DFT results

compound, space group, method, ω_max(Γ) without LO-TO splitting [cm-1]
La2BiN, P4/nmm, r²SCAN, 474
SmAg2Si2, I4/mmm, r²SCAN, 468
HfSiS, "P4/nmm, tetragonal", r²SCAN, 356